DFT results

formula, space group, case, measured, method, remark, result
NiRh2InC, P4/mmm, on the lattice of MgRh2NiC, -, DFT-LDA, -, electronic density of states near the Fermi level (within about 0.2 eV) 0.682 states/eV per atom; maximum local spin moment 0.000 Bohr magnetons
Ag2ScSi2, I4/mmm, on the lattice of EuAg2Si2, -, HSE06 hybrid DFT, without LO-TO splitting, maximum zone-center phonon frequency (no LO-TO splitting) 473 cm^-1
MgPb4S5, Immm, -, -, DFT (PBEsol), doubtful, mean electronic dielectric constant ε∞ 14.27; n∞ (orientational average) 3.778
IrRu, P-6m2, -, -, OFR2, -, "electronic density of states near the Fermi level (within about 0.2 eV) 0.894 states/eV per atom; mean Fermi velocity ⟨vF⟩ 5.488 10⁵ m/s; Drude plasma energy ħω_p averaged over directions 8.112 eV; intraband plasma frequency ωp (E ∥ ab) 8.170 eV; Drude plasma energy ħω_p along the c axis 7.995 eV; bulk resistivity × MFP, directional mean 4.970 10⁻¹⁶ Ω m²"
BaMg2Cu2, I4/mmm, -0.75% uniaxial strain along [001], -, HSE06 hybrid DFT, -, calculated VBM–CBM gap 0.0 eV
Si2CGe, P3m1, -, -, vdW-DF3-opt1, -, volume per atom 15 Å3/atom
Bi2Pd8PtNi, C2/m, -, -, optB86b-vdW, -, electronic density of states near the Fermi level (within about 0.4 eV) 0.910 states/eV per atom
pyrite-type PbO2, Pa-3, -, "PbO2 (tetragonal, P42/mnm): formation enthalpy = -277.4 kJ/mol (298 K)", MACE-MPA-0 (machine-learned potential), -, formation energy from the elements -1.0 eV atom⁻¹
epsilon1-Cu3Ge, Pmmn, -, -, HSE06 hybrid DFT, without LO-TO splitting, maximum zone-center phonon frequency (no LO-TO splitting) 230 cm^-1
Ta2Mo3VC3, P3m1, -, -, r2SCAN meta-GGA, -, formation energy from the elements -0.4 eV atom⁻¹
WMoAl10, P312, -, -, WC, -, formation energy from the elements -0.2 eV atom⁻¹
stannite ZnCu2GeTe4, -, -, -, vdW-DF2, -, volume per atom 31 Å3/atom